DFT results

bare ($\bar{1}$11) surface of monoclinic HfO$_{2}$, reaction SiH4 → SiH3* + H* (dissociative adsorption), 1.31 nm² supercell by HSE06-D3(BJ)//r²SCAN+rVV10 (remark: not checked against measurements) => adsorption energy prior to reaction (negative values indicate binding) -0.93 eV, relative energy of the product (non-interacting reactants taken as zero) -0.94 eV, ΔE$_{r}$ (separated reactants → product) at the best site found -1.07 eV
clean Ru(0001) surface, band of the skeletal bend at C bonded to O and Ru (mixed with the skeletal bend at Ru bonded to C and 9 Ru; 2 modes per cell) at the reacting site after the step CoCp(CO)2 → Co(C5H5)(CO)* + CO*, cell area 1.0 nm² by PBEsol (remark: such values missed their lab check in r2SCAN+rVV10; the product may have lower forms) => intensity-weighted harmonic frequency ΣI_iω_i/ΣI_i 421 cm⁻¹